{"formula": "PbCaTe2", "sg": "P4/mmm, tetragonal", "case": "+0.8% biaxial strain in the (001) plane", "xc": "TPSS", "elastic strain energy [meV/atom]": 1.142, "average in-plane normal stress (+ tensile, − compressive) [GPa]": 0.808}
{"formula": "InGaAs2", "sg": "P3m1", "case": "+1.6% biaxial strain in the (0001) plane", "xc": "DFT-PBEsol", "elastic strain energy [meV/atom]": 5.095, "average in-plane normal stress (+ tensile, − compressive) [GPa]": 1.937}